DFT (r2SCAN) predicts that an O atom (bonded to 3 In; 3.95 Å from the defect) at an O vacancy holding two H (charge 0; as two H on metals; the missing O was bonded to 4 In; nearest metals In at 1.9 Å, In at 2.2 Å, In at 2.4 Å, In at 2.4 Å and Ga at 3.4 Å) in amorphous In-Ga-Zn-O (In:Ga:Zn = 3:1:2) (remark: not checked against measurements; a learned potential made the glass; with the core hole its sign may differ) has an initial-state O 1s binding-energy shift (relative to its element's mean in the defect-free film) of -0.37 eV and an initial-state O 1s binding-energy shift (relative to the same atom without the defect) of -0.01 eV.

r2SCAN+rVV10 predicts that a freestanding HfO$_{2}$ membrane with (011) faces and 8 cation layers, derived from the monoclinic P21/c polymorph (with 2 H2O taken up on each face per 37 Å² cell) (remark: not checked against measurements) has an effective coordination number in cation layer 1 (counted from the surface, mean of both faces) of 6.1, an effective coordination number in cation layer 2 (counted from the surface, mean of both faces) of 6.7, an effective coordination number in cation layer 3 (counted from the surface, mean of both faces) of 6.7 and an effective coordination number in cation layer 4 (counted from the surface, mean of both faces) of 6.7.

rev-vdW-DF2 gives MoOBr$_{2}$(ads) → MoOBr(ads) + Br(ads) on hexagonal MoSi$_{2}$(10$\bar{1}$1) (Si termination) (remark: this method missed its lab check) an activation barrier from the adsorbed reactant of 0.67 eV.

B2GP-PLYP-D3(BJ)//ωB97X-D3(BJ) gives electron-impact dissociative attachment of YH$_{2}$ gas forming YH and H⁻ (remark: not checked against measurements) a thermochemical threshold energy at 0 K of 2.01 eV.

DFT (PBEsol) predicts that randomly placed Al atoms on Sc sites in Al$_{3}$Sc in Pm$\bar{3}$m, cubic (2.9 per 100 lattice sites, or 12% of the Sc sites) has a density of 3.04 g/cm³ and a volume change from the perfect crystal with as many sites (uncertain by 0.5 points or more) of -0.2 %.

PBE0-D3(BJ)/SMD//B3LYP-D4 with 12 explicit outer waters predicts that the aqueous equilibrium C3H8NO2⁺ ⇌ C3H7NO2 + H⁺ (ligand, in any protonation state: L-alaninate) (remark: the method's mean absolute error on like measurements is 1.6 log units) has a pKa at 25 °C of 1.0.

RPBE gives a Ga dangling bond (backed by three N) near the interface of Si3N4 on the polar faces of GaN (0.6 Å into the GaN from interface 1, the Ga face, (0001), of GaN against Si3N4, total charge 0, reaction: Ga-H → bare Ga + H on a nearby anion) (remark: one path at one site in one model; a route with other bond changes is lower; not checked against measurements) a forward barrier of 2.31 eV and a reverse barrier of 1.27 eV.

DFT (r2SCAN) predicts that an O atom (bonded to 2 In and 2 Zn; 2.84 Å from the defect) at an O vacancy (charge +2; the missing O was bonded to 1 Ga and 2 Zn; nearest metals Zn at 2.4 Å, Ga at 2.5 Å, Zn at 2.7 Å, Zn at 3.0 Å and Zn at 3.4 Å) in amorphous In-Ga-Zn-O (In:Ga:Zn = 5:1:3) (remark: such values missed their lab check; a learned potential made the glass; includes a lasting rearrangement of the glass) has a quadrupole coupling C_Q of ¹⁷O of -1.59 MHz and a field-gradient asymmetry η of 0.64.

RPBE gives a single Cu adatom on the Ru(0001) surface alloy with 25 at.% Mg in the outermost layer (remark: not checked against measurements; the added element's arrangement is assumed) a hopping diffusion barrier in the easiest direction of 0.546 eV.

RPBE//rev-vdW-DF2 gives Ir(cyclo-CCHCHCHCH)(C$_{2}$H$_{4}$)$_{2}$(ads) on Ir(211) (remark: the same calculation in rev-vdW-DF2 missed its lab check) a formation energy (against Ir(s), CH4(g) and H2(g)) of 9.31 eV.

r2SCAN on r2SCAN+rVV10 geometries gives a C atom (bonded to 3 H and C; one of 6 alike) of gaseous triisopropylaluminium (Al(iPr)3) (isolated molecule) a Bader charge of C (ground state) of 0.01 e, a Bader charge of C (with the core hole, counting its charge) of -1.10 e and a range of the initial-state C 1s shifts over the like atoms (highest less lowest) of 0.21 eV.

HSE06-D3(BJ)//r2SCAN+rVV10 gives a full inhibitor layer of butanethiol (bound by BuSH + OH* → C4H9S* + H2O) on hydroxylated rutile SnO2(110), with 4.7 terminal OH and 4.7 bridging OH per nm² (1.29 nm² cell, 3.1 molecules per nm²) (remark: r2SCAN+rVV10 missed its lab check on layers' densities and losses; this layer may not form) a mean reaction energy per molecule of -0.44 eV and a reaction energy of putting back the most weakly held molecule of -0.34 eV.

HSE06-D3(BJ) on r2SCAN+rVV10 geometries predicts that a WSSe/MoSe$_{2}$ heterobilayer with AbA BaB stacking (WSSe on top, Se-W-S from bottom to top) (sites lettered from the bottom, anions in capitals, strained to a common lattice) (remark: not checked against measurements) has an electrostatic potential step (vacuum above minus below) of -708.2 mV.

r2SCAN+rVV10 predicts that tin-doped HfO$_{2}$ in the polar Pca2_1 phase, Sn on 18.8% of cation sites (stress-free, one quasi-random Hf26Sn6O64 cell, uniform polarization reversal with the polar and spacer layers swapping roles) has a volume per cation site (at the transition state) of 34.85 Å³ and a calculated band gap (at the transition state) of 4.5 eV.

PBEsol + Boltzmann transport with electron-phonon scattering predicts that RuAl$_{2}$ in I4/mmm, tetragonal (remark: the same calculation in r2SCAN missed its lab check; its Fermi surface is small, so slight doping could change this greatly; it has a gap, or nearly one, in some functional, so may be no metal) has a phonon-limited resistivity at 295 K (along a) of 55.0 μΩ cm, a phonon-limited resistivity at 295 K (along c) of 27.4 μΩ cm, a phonon-limited resistivity at 295 K (from the conductivity's mean over directions) of 41.2 μΩ cm and an electron mean free path at 295 K, as ρλ over the phonon-limited resistivity of 34.8 nm.

rev-vdW-DF2 predicts that the Ga_Mo defect 0.7 Å below the Mo(111) surface has a height of Ga above the clean surface's top atoms of -0.57 Å, a displacement of Ga from the lattice site of 0.16 Å, a distance from Ga to the nearest Mo of 2.69 Å, a Bader charge of Ga of -0.31 e and a largest displacement of a host atom of 0.07 Å.